Relaxed structures from a DFT study of an In vacancy near the interface of Al2O3 on In0.5Ga0.5As(110)

They can include metastable forms and reference structures, such as a clean host or a free molecule. Learned potentials proposed many of the starting structures, and made any amorphous part.

A periodic cell (Al120As108Ga60H8In47O180, net moment 1 μB), relaxed in HSE06:
523
Lattice="11.849 12.4576 0 -11.849 12.4576 0 0.4713 -0.3127 30.4117" pbc="T T T"
As 1.629 16.577 0.147
As 1.683 8.208 0.247
As -4.524 8.286 0.168
As 7.408 8.283 0.177
As 1.617 20.703 0.193
As 1.617 12.404 0.323
As -10.195 12.446 0.353
As -3.985 16.598 0.415
As 7.768 16.59 0.438
Ga 3.074 18.646 0.485
Ga -3.028 6.45 0.644
Ga 8.984 14.334 0.639
Ga -2.736 14.361 0.644
Ga 3.223 6.302 0.704
Ga -2.881 9.999 0.73
Ga 8.986 10.044 0.716
Ga -2.913 18.921 0.663
Ga -9.094 10.281 0.85
As 7.68 12.245 0.798
As -4.037 12.253 0.82
Ga 2.756 10.303 0.88
Ga 2.723 14.533 0.876
Ga -8.966 14.334 1.227
As 1.985 4.162 1.497
H -3.175 12.29 2.07
H 8.482 12.256 2.087
In 0.235 16.588 2.374
In -5.786 8.184 2.486
In 0.304 8.198 2.486
In 6.232 8.343 2.513
In 0.17 12.333 2.518
In -11.659 12.371 2.549
In -5.612 16.627 2.514
In 6.053 16.62 2.503
In 0.281 20.696 2.455
As 4.693 6.269 2.638
As -1.587 6.35 2.632
As -7.434 10.235 2.646
As -1.333 14.48 2.635
As 4.419 14.569 2.631
As 4.403 18.631 2.581
As -1.385 18.665 2.567
As -1.549 1.884 2.694
In -0.351 4.122 2.669
As -1.384 10.206 2.658
As 4.429 10.255 2.659
In 5.825 12.416 2.735
As -7.106 14.46 2.73
As -1.388 22.723 2.655
In -5.839 12.244 2.759
As 1.947 4.127 4.034
Ga 3.243 6.199 4.614
As -4.264 8.244 4.638
As 1.716 12.374 4.643
As -4.116 16.56 4.65
As 1.684 16.577 4.594
As 7.574 16.557 4.612
As 1.725 20.699 4.639
As 1.75 8.175 4.657
As 7.71 8.279 4.658
Ga -2.804 10.244 4.715
Ga -8.794 10.326 4.728
Ga 3.059 10.283 4.735
Ga 9.035 10.366 4.712
As -4.151 12.346 4.742
As -10.112 12.448 4.664
As 7.563 12.392 4.713
Ga -8.652 14.476 4.671
Ga -2.798 14.453 4.67
Ga 3.041 14.499 4.719
Ga 3.106 18.622 4.677
Ga -2.764 18.655 4.662
Ga -2.909 6.171 4.778
Ga 8.917 14.479 4.809
In 0.098 0.235 6.733
As -1.419 2.424 6.709
As -1.435 5.801 6.718
As 4.461 6.139 6.744
In 0.104 7.973 6.715
In 6.052 8.214 6.709
In -5.836 8.257 6.734
As -1.416 10.173 6.739
As -7.397 10.354 6.747
In 0.118 12.316 6.72
As -1.444 14.434 6.737
In -5.762 16.556 6.707
In 0.112 16.553 6.694
In 6.021 16.555 6.734
As 4.433 18.631 6.743
As -1.442 18.668 6.743
In 0.103 20.794 6.696
As -1.42 22.949 6.731
As 4.453 10.291 6.754
In -5.804 12.434 6.788
In 6.006 12.391 6.815
As -7.397 14.514 6.788
As 4.421 14.478 6.77
As 1.525 4.094 8.422
Ga 9.037 14.53 8.74
Ga 2.998 6.02 8.791
Ga -2.826 6.11 8.762
As -4.19 8.211 8.767
As 1.709 8.172 8.771
As 7.666 8.265 8.773
Ga -2.837 10.292 8.774
Ga 3.043 10.27 8.784
Ga -8.809 10.375 8.778
Ga 9.011 10.369 8.77
As -4.192 12.392 8.839
As 1.7 12.371 8.799
As 7.653 12.446 8.831
As -10.137 12.481 8.787
Ga -2.829 14.469 8.808
Ga 3.038 14.473 8.834
As -4.19 16.549 8.804
As 7.589 16.544 8.821
As 1.679 16.556 8.794
Ga -2.833 18.636 8.81
Ga 3.035 18.644 8.78
As 1.688 20.742 8.773
Ga -8.856 14.636 8.851
In 0.216 4.089 10.691
As -1.482 2.072 10.843
As 4.46 6.156 10.791
In -5.806 8.235 10.837
In 0.099 8.222 10.839
In 6.042 8.228 10.839
As -7.378 10.334 10.789
As -1.497 10.312 10.844
As 4.473 10.319 10.794
As 4.43 18.638 10.814
As -1.498 22.813 10.841
In 0.102 -0.012 10.854
As -1.47 6.125 10.855
In -5.826 12.434 10.903
In 0.106 12.387 10.879
In 6.027 12.427 10.898
As -7.416 14.498 10.89
As -1.483 14.475 10.89
As 4.406 14.474 10.909
In -5.8 16.549 10.886
In 0.11 16.548 10.898
In 5.998 16.549 10.886
As -1.472 18.637 10.893
In 0.103 20.738 10.861
Ga 3.106 6.158 12.845
Ga -2.954 10.348 12.845
Ga 8.895 10.356 12.844
As 1.739 4.093 12.874
Ga -2.863 6.157 12.909
As -4.253 8.222 12.943
As 1.744 8.247 12.882
Ga -8.703 10.339 12.86
Ga 3.146 10.31 12.864
As -10.11 12.387 12.917
As 1.732 12.359 12.939
Ga 8.973 14.498 12.895
Ga 3.082 18.646 12.867
As 1.736 20.734 12.903
As 7.592 8.231 12.951
As -4.282 12.443 13.012
As 7.571 12.453 13.002
Ga 3.082 14.448 13.015
Ga -8.744 14.476 12.995
Ga -2.883 14.483 12.951
As -4.249 16.568 12.997
As 1.748 16.553 12.952
As 7.577 16.566 12.976
Ga -2.867 18.632 12.954
As -1.404 2.062 14.896
In 0.084 8.314 14.906
As -1.593 10.285 14.853
As -7.284 10.399 14.88
As 4.561 10.39 14.887
In -0.016 12.339 14.882
In 11.838 12.353 14.858
As -1.397 14.511 14.941
In 0.081 20.79 14.933
As -1.594 22.757 14.854
In 0.186 4.111 14.971
As -1.435 6.171 14.956
As 4.352 6.165 14.976
In -5.861 8.221 15.03
In 5.982 8.212 15.039
In 0.178 16.568 15.033
As -1.427 18.638 14.989
As 4.354 18.634 14.976
As -7.413 14.459 15.145
As 4.434 14.452 15.146
In -5.879 16.549 15.083
In 5.955 16.549 15.058
In -5.628 12.458 15.311
In 6.221 12.451 15.3
Ga 2.583 6.453 16.693
Ga -8.851 10.295 16.736
Ga 2.985 10.28 16.736
Ga 2.591 18.912 16.697
Ga -2.917 10.282 16.93
Ga 8.929 10.278 16.932
As -10.253 12.362 16.915
As 1.605 12.361 16.924
As -3.974 16.341 16.943
As 7.856 16.351 16.915
Ga -2.858 6.065 16.962
Ga -9.063 14.48 17.01
Ga 2.789 14.485 17.016
Ga -2.85 18.516 16.995
As 1.329 8.47 17.131
Ga 9.462 14.319 17.146
As 1.35 20.936 17.145
As -4.291 8.099 17.162
As 7.559 8.093 17.169
Ga -2.348 14.306 17.212
As 1.449 4.242 17.298
As 1.469 16.707 17.328
As -4.038 12.462 17.439
As 7.808 12.463 17.43
H -7.909 10.394 18.013
H 3.913 10.351 18.024
H 7.114 16.433 18.23
O 3.563 6.636 18.33
O -1.52 9.973 18.301
H -4.729 16.439 18.251
O 3.574 19.093 18.332
O -1.522 22.412 18.3
O -1.151 2.732 18.391
O -1.115 15.23 18.429
O -1.918 5.514 18.808
O -1.903 17.984 18.841
O -8.463 13.904 18.892
O 3.39 13.909 18.895
Al -0.613 4.335 18.963
Al -0.573 16.835 19.033
O -1.402 12.896 19.09
O 10.433 12.865 19.107
O -6.876 16.52 19.138
O 4.978 16.517 19.14
Al -0.86 11.321 19.219
Al 10.992 11.299 19.218
Al -9.756 12.586 19.277
Al 2.094 12.598 19.285
Al 3.781 5.283 19.403
Al 3.789 17.739 19.403
Al 3.858 7.851 19.568
Al -4.81 8.44 19.614
Al 7.035 8.439 19.617
O -6.685 9.024 19.586
O 5.164 9.025 19.588
Al 3.862 20.304 19.573
Al -2.112 9.094 19.738
O -3.802 9.865 19.702
O 8.046 9.864 19.696
O 0.799 11.169 19.738
Al -2.116 21.542 19.741
O 0.803 23.609 19.73
Al -0.721 1.772 19.925
O -3.088 7.65 19.856
Al -0.709 14.249 19.947
O -3.096 20.104 19.876
Al -7.835 15.133 19.984
Al 4.016 15.135 19.989
O -5.582 11.562 20.077
O 6.268 11.56 20.07
O 2.778 4.073 20.229
Al -2.852 6.016 20.225
O 2.783 16.536 20.237
O 1.084 1.346 20.25
Al -6.993 10.61 20.337
Al 4.857 10.611 20.339
O -8.645 11.28 20.262
O 3.207 11.291 20.264
O 1.092 13.816 20.264
Al -2.854 18.472 20.251
O 2.31 8.387 20.355
O -5.923 14.752 20.417
O 5.932 14.753 20.42
Al -5.622 16.47 20.396
Al 6.233 16.47 20.398
O 0.742 18.177 20.445
O 2.306 20.825 20.358
O -4.504 5.376 20.528
O 0.774 5.753 20.465
O 4.519 6.5 20.514
Al 1.899 10.119 20.549
O -4.509 17.833 20.538
O 4.527 18.954 20.515
Al 1.899 22.561 20.548
O -0.926 3.594 20.659
O -0.571 8.526 20.698
O -0.922 16.053 20.705
O -0.571 20.973 20.695
O -1.782 10.719 20.78
O 10.068 10.7 20.784
Al -3.747 11.195 20.774
Al 8.106 11.19 20.77
Al -5.535 13.129 20.764
Al 6.317 13.127 20.758
Al 0.813 7.419 20.933
Al 0.801 19.854 20.918
O -3.81 12.977 21.125
O 8.042 12.971 21.121
O -5.149 7.942 21.392
O 6.693 7.942 21.394
Al 1.672 4.629 21.488
Al 1.667 17.077 21.494
Al 5.93 6.318 21.599
Al 5.936 18.777 21.601
O -1.184 13.662 21.704
O 10.665 13.672 21.697
O -8.312 14.589 21.668
O 3.54 14.59 21.672
Al 1.841 1.786 21.766
O -2.014 5.926 21.84
Al 1.845 14.243 21.786
O -6.412 16.957 21.918
O 5.447 16.959 21.92
O -2.017 18.379 21.867
Al -0.672 9.939 21.986
Al -0.667 22.386 21.988
O -6.873 10.184 22.113
O 4.979 10.185 22.114
O -6.608 12.868 22.085
O 5.249 12.867 22.082
Al -1.623 4.191 22.185
O 1.187 9.954 22.159
Al -2.841 13.865 22.239
Al 9.008 13.865 22.231
Al -1.626 16.646 22.227
O 1.191 22.412 22.162
O -4.098 10.483 22.406
O 7.753 10.478 22.404
O 1.128 3.201 22.496
Al 6.452 9.248 22.549
Al -5.396 9.25 22.547
O 1.135 15.66 22.516
O -3.104 15.598 22.613
O 8.75 15.602 22.592
O 2.62 5.426 22.745
O 2.624 17.891 22.731
O 0.576 19.546 22.732
O 0.575 7.107 22.751
Al -1.221 7.152 22.981
Al 11.461 12.876 23.048
O -10.442 12.974 22.957
O 1.409 12.961 22.959
Al -7.035 14.427 22.987
Al 4.817 14.427 22.986
Al -1.214 19.603 23
Al -0.385 12.877 23.061
O 5.191 6.589 23.169
O -1.437 8.878 23.196
Al -7.094 11.606 23.242
Al 4.761 11.606 23.243
O 5.191 19.05 23.169
O -1.42 21.331 23.209
Al 4.321 5.025 23.338
O -0.807 11.237 23.306
O 11.042 11.238 23.299
Al 4.321 17.484 23.336
O -0.719 4.39 23.678
Al 1.958 9.654 23.721
O -2.912 12.892 23.718
O 8.938 12.893 23.712
O -0.716 16.834 23.716
Al 1.963 22.121 23.725
O 2.892 8.177 23.845
O 2.89 20.641 23.841
Al 1.964 6.615 23.93
Al 7.956 11.383 23.95
O -5.405 14.424 23.892
O 6.452 14.432 23.882
Al 1.965 19.076 23.92
Al -3.899 11.386 23.957
O -7.579 15.868 24.038
O 4.276 15.87 24.041
O -8.65 10.904 24.137
O 3.195 10.896 24.13
Al -4.255 15.756 24.113
Al 7.606 15.763 24.095
O -5.713 8.727 24.18
O 6.137 8.725 24.184
O -5.599 11.69 24.199
O 6.258 11.692 24.201
O -7.774 13.204 24.161
O 4.09 13.189 24.153
Al 0.449 2.994 24.251
Al 0.468 15.446 24.293
O -0.67 1.555 24.359
Al 4.529 7.642 24.402
O -0.667 14.012 24.374
Al 4.526 20.103 24.402
Al -9.515 13.037 24.479
Al 2.348 13.015 24.478
O -1.735 6.7 24.602
Al -1.133 10.035 24.604
O 6.936 17.209 24.65
O -1.727 19.152 24.616
Al -1.126 22.505 24.609
O -4.936 17.197 24.672
O 3.607 6.023 24.919
O 0.694 9.676 24.919
O 3.601 18.484 24.912
O 0.699 22.156 24.924
O 2.044 2.252 24.975
O -2.981 10.285 24.965
O 8.875 10.288 24.964
O 2.062 14.689 24.956
Al -0.629 5.339 25.224
Al -2.341 13.738 25.225
Al 9.509 13.739 25.22
Al -5.838 13.135 25.272
Al 6.019 13.151 25.251
O 8.825 15.376 25.34
Al -0.612 17.788 25.256
O 0.91 6.366 25.409
O -3.03 15.373 25.351
O 0.907 18.852 25.392
Al -8.147 15.235 25.566
Al 3.69 15.242 25.57
O 0.196 3.83 25.812
Al -5.296 8.502 25.896
Al 6.553 8.495 25.9
O 0.247 16.296 25.851
Al -8.53 11.044 25.971
Al 3.311 11.015 25.967
O -9.796 12.281 26.04
O 2.051 12.254 26.033
O -4.132 12.927 25.961
O 7.721 12.942 25.955
O -4.324 7.005 26.065
Al -2.575 7.024 26.141
O -7.027 8.172 26.122
O 4.823 8.156 26.124
O -4.321 19.459 26.076
Al -2.571 19.48 26.149
O 4.915 11.429 26.311
O -6.925 11.47 26.314
O 5.007 14.247 26.328
O -6.833 14.258 26.34
Al -5 17.76 26.3
Al 6.849 17.762 26.278
O -1.076 10.285 26.383
O -1.069 22.79 26.39
Al 3.793 5.608 26.645
Al 3.782 18.069 26.641
O 2.996 3.982 26.725
O -1.629 5.653 26.745
O 2.995 16.442 26.732
O 2.516 9.696 26.823
Al 0.653 9.921 26.773
Al -2.867 10.089 26.785
Al 8.983 10.096 26.783
O -1.645 18.101 26.756
O 2.524 22.183 26.826
Al 0.662 22.411 26.775
O -4.714 9.812 26.918
O 7.139 9.806 26.919
O -1.763 13.865 26.875
O 10.105 13.883 26.865
Al 1.309 3.648 27.139
O 5.377 5.438 27.103
Al 8.979 15.496 27.144
O 5.374 17.887 27.07
Al 1.184 19.275 27.135
Al 1.184 6.775 27.16
Al -2.863 15.498 27.153
Al 1.324 16.122 27.246
O -2.406 8.354 27.277
O -2.389 20.825 27.268
O 2.899 6.947 27.444
O 2.9 19.426 27.428
Al 3.737 8.555 27.506
O -4.114 16.754 27.488
O 7.73 16.754 27.471
Al 3.739 21.029 27.507
O 0.307 8.239 27.594
O 0.31 20.738 27.577
Al -6.092 10.73 27.685
Al 5.748 10.711 27.685
Al -3.925 12.79 27.723
Al 7.902 12.79 27.717
Al -10.084 12.804 27.809
Al 1.756 12.768 27.802
O 0.946 14.425 27.806
O 0.952 2.024 27.869
O 0.75 17.726 27.942
O 0.764 5.196 27.973
O 0.501 11.444 27.951
O -2.77 11.458 27.974
O 9.067 11.471 27.966
O 0.515 23.944 27.967
Al 4.949 13.649 28.071
Al -6.885 13.667 28.09
Al -0.774 1.858 28.245
Al -0.759 14.305 28.23
O -1.461 3.502 28.319
Al -0.994 5.195 28.331
O -5.564 12.329 28.297
O 6.272 12.318 28.285
O -8.461 13.028 28.255
O 3.383 12.996 28.251
O -3.798 14.436 28.275
O 8.045 14.436 28.265
O -1.437 15.957 28.3
Al -0.984 17.66 28.34
O 4.746 9.548 28.48
O -7.107 9.578 28.475
Al -1.193 8.23 28.608
Al -1.177 20.712 28.609
Al -1.121 11.465 28.78
Al 10.72 11.488 28.754
Al 6.944 15.764 28.836
Al -4.883 15.764 28.858
O -6.407 15.029 29.021
O 5.43 15.011 29
O -1.339 6.582 29.34
O -1.323 19.061 29.336
O -1.256 9.788 29.476
O -1.137 13.156 29.49
O 10.688 13.162 29.494
O -1.249 22.283 29.463
H 4.617 18.344 29.744
H 4.39 5.501 29.801
